DFT results

Task: estimate the ωB97M-V/SMD//B3LYP-D4 with no outer waters result for the monocation [Ru(HSO4)(H2O)5]⁺ in water solution (octahedral, singlet, ligand bound by 1 sulfuryl O, protonated at sulfuryl O; ligand, in any protonation state: sulfate).
Answer: Ru charge in Knizia's intrinsic atomic orbital scheme 0.93 e, intrinsic atomic orbital charge on the hydrogen sulfate ligand -0.81 e, average IAO charge per water ligand 0.18 e and highest IAO charge on any H atom 0.446 e